| formula | space group | case | theory | E(ε) − E(0) [meV/atom] | half-trace of the in-plane stress tensor (compression negative) [GPa] |
|---|---|---|---|---|---|
| β-SnSe | Cmcm | (010)-plane biaxial strain: +1.5%, cell clamped out of plane | DFT-LDA | 4.818 | 2.001 |